First-principles data

r2SCAN+rVV10 run on Cs2Rb2KCuSb2 (R-3m, #166) finished: ab-plane hole mass = 2.5 m0, hole effective mass along [001] = 17 m0
r2SCAN+rVV10 run on NaCdPS4 (I-4) finished: ab-plane hole mass = 2.0 m0, hole effective mass along [001] = 4.8 m0
r2SCAN meta-GGA run on Rb2BiF7 (C2/c, #15) finished: hole effective mass at 7° from the c axis = 13 m0, b-axis hole mass m_h,b = 31 m0
r2SCAN+rVV10 run on K2CaI2Br2 (Immm) finished: effective hole mass parallel to a = 0.44 m0, hole effective mass along [001] = 4.6 m0, b-axis hole mass m_h,b = 5.1 m0
r2SCAN meta-GGA run on La3InCrS7 (P1, #1) finished: m*_h (23° off [1−1−1]) = 4.8 m0, m*_h (14° off [01−1]) = 10 m0, m*_h (14° off [111]) = 15 m0
r2SCAN meta-GGA run on Cu2As2O7 (C2/m) finished: valence-band hole effective mass at an angle of 5° to a = 1.9 m0, effective hole mass along a direction tilted 5° from the normal to the a–b plane = 10 m0
r2SCAN+rVV10 run on Fr2RbBr3 (P-3m1) finished: ab-plane hole mass = 6.5 m0, hole effective mass along [001] = 4.8 m0
r2SCAN+U+rVV10 run on TlNiCoCl6 (P312) finished: ab-plane hole mass = 1.5 m0, hole effective mass along [001] = 0.81 m0